DFT results

Ag2Al3 (P-3m1); PET-OMat-S (machine-learned potential); mean atomic volume 18.3 Å^3/atom
MnSbSe2I (C2/m), spins ferromagnetic; r2SCAN0; magnetization M 1.00 μB per atom
CdSnZn2O4 (Imm2); MACE-MPA-0 (machine-learned potential); formation energy per atom -1.17 eV atom⁻¹
monoclinic HfTi2RuO8 (Pm, No. 6); r2SCAN; ρ 6.317 g/cm3; mean distance to the closest neighbouring atom 1.964 Å; lattice parameter a 4.632 Å; b 3.080 Å; unit cell dimension c 9.274 Å; conventional unit-cell parameter β 90.32 deg
orthorhombic SrFe2HfO6 (Imm2, No. 44); PBEsol (remark: not the ground state); formation energy per atom -2.22 eV atom⁻¹
rhombohedral ScCdInO4 (R3m, No. 160), under 12 GPa; PBE; mean atomic volume 13.2 Å^3/atom
hexagonal ordered Mo0.5W0.5Te2 (P-6m2, No. 187); rVV10; G_VRH 27.80 GPa; Young's modulus E in the Hill approximation 67.86 GPa; c11 117.4 GPa; c12 28.57 GPa; c13 14.23 GPa
cubic TiSi2 (Fm-3m, No. 225); LDA (remark: without LO-TO splitting); highest phonon wavenumber at q = 0 (without LO–TO splitting) 314 cm⁻¹
trigonal PtBi2 (P31m, No. 157), -4.5% biaxial strain parallel to (0001), zero out-of-plane strain; LDA; density of electronic states g(E) within roughly 0.2 eV on either side of the Fermi level 0.344 states/eV per atom; energy difference ΔE with respect to the unstrained lattice 70.18 meV atom⁻¹; average in-plane normal stress (+ tensile, − compressive) -11.16 GPa
tetragonal Cs2NaLaCl6 (P4/mmm, No. 123); PBEsol; calculated lowest direct bandgap 3.863 eV
rhombohedral PbZn3S4 (R3m, No. 160); PBE; formation energy per atom -0.64 eV atom⁻¹
rhombohedral ReCl6 (R-3, No. 148), -1% axial strain in the [0001] direction; r2SCAN+rVV10; lattice parameter a 5.941 Å; unit cell dimension c 16.08 Å; ρ 4.043 g/cm3; mean distance to the closest neighbouring atom 2.283 Å; shortest bond length from Cl to its first coordination sphere 2.283 Å; first-shell Cl bond distance (max.) 2.283 Å
tetragonal ordered Hf0.25Zr0.75O2 (P-4m2, No. 115), (001) in-plane biaxial strain of -0.75%; PBEsol; calculated lowest direct bandgap 4.173 eV
cubic KCdF3 (Pm-3m); PBE; formation energy per atom -2.42 eV atom⁻¹
Cu2InScO4 (P2/m); LDA; m_e* 0.67 m₀
HfTi3O8 (Pmmm); revPBE (remark: doubtful); m_e* 0.97 m₀